Calculated properties

| formula | space group | case | functional | remark | result |
|---|---|---|---|---|---|
| Ba2BiPbS6 | P4/mmm, tetragonal | - | SCAN+rVV10 | - | electronic DOS in a window of about ±0.2 eV centered on the Fermi energy 0.465 states/eV per atom |
| Lu3ScSb4 | Pm-3m, cubic | under uniaxial strain of +1.5% in the [111] direction | r²SCAN | doubtful | k at 589 nm 1.776 |